Computed values

formula & space group & theory & remark & E$_{mix}$ (ref. Ba$_3$OS$_2$ and Sr$_3$OS$_2$, both P$\bar{3}$m1) [meV atom⁻¹] \\
\hline
ordered Ba$_{2.5}$Sr$_{0.5}$OS$_2$ & C2/m & LDA & doubtful: it includes the strain energy of another functional's geometry & -0.452 \\